First-principles data

With r2SCAN meta-GGA, we obtain for a (11-20) slab of Mn4AuC2As in P-6m2 (film thickness 4.4 Å) a net magnetic moment of 1.46 μB per atom.